First-principles data

* a Ga dangling bond (backed by two As and one O) near the interface of Al2O3 on Ga-terminated GaAs(001), 0.8 Å into the GaAs from interface 1, the upper cation-terminated (001) face of GaAs against Al2O3, total charge 0, reaction: among the atoms of Ga• + HF, a step that breaks As-Ga, Al-O and F-H and forms Al-F: HISS (remark: one path at one site in one model; a more direct path may be much lower; an end point may not be fully relaxed; not checked against measurements) E_TS − E(DB⁰) − E(HF, gas) 0.11 eV
* near-interface Ge dangling bond with three Ge back-bonds at SiO2/Ge(001), 1.1 Å into the Ge from interface 2, total charge 0, reaction: Ge• + HF → Ge-F + H: r²SCAN+rVV10 (remark: one path at one site in one model; a route with other bond changes is lower; not checked against measurements) E_TS − E(DB⁰) − E(HF, gas) 1.64 eV
* silicon dangling bond with two Si neighbors and one O neighbor, near the interface between Si(001) and Al2O3, 0.6 Å into the Si from interface 2, the lower (001) face of Si against Al2O3, total charge 0, reaction: Si• + HF → Si-F + H: HISS (remark: one path at one site in one model; the released atom ends up bonded, not free; an end point may not be fully relaxed; more than one step, with one saddle converged; not checked against measurements) E_TS − E(DB⁰) − E(HF, gas) 1.18 eV